First-principles data

## K₃RbI₄ in Cmmm, No. 65, at the lattice parameters of RbTl₃I₄
DFT-PBEsol results
Voigt–Reuss–Hill shear modulus: 6.35 GPa
E_VRH: 16.65 GPa
ν_VRH: 0.311
longitudinal wave velocity of the polycrystalline aggregate: 2.588 km/s
transverse elastic wave velocity in the polycrystal: 1.356 km/s

## Pb2In2O5 in Immm
SOGGA results
enthalpy of formation: -0.90 eV per atom

## SnGe₁₁ in C222, No. 21
optB88-vdW results
remark: doubtful: it includes the strain energy of another functional's geometry
enthalpy of formation: 0.03 eV per atom

## NbHf₄C₄ in I4/m, No. 87, -2% biaxial strain parallel to (001)
PBEsol+DMFT results
largest long-lived d-shell local moment in the paramagnetic state: 0.147 μB
largest unscreened (instantaneous) d-shell local moment: 1.671 μB
quasiparticle mass enhancement 1/Z: 1.056

## BiNS₂F₆ in Cmmm, No. 65
r2SCAN+D3(BJ) results
V/N: 16.8 Å³ per atom

## LaNi7O12 in Im-3, on the lattice of LuNi7O12
DFT-r2SCAN results
avg. NN distance rNN: 1.896 Å
average nearest-neighbor distance at the 12-coordinate La site: 2.577 Å

## bismuth oxytelluride in I4/mmm, No. 139
DFT-r2SCAN results
enthalpy of formation: -0.95 eV per atom

## ZnNaRbO₂ in C2/c, No. 15
DFT-PBEsol results
enthalpy of formation: -1.39 eV per atom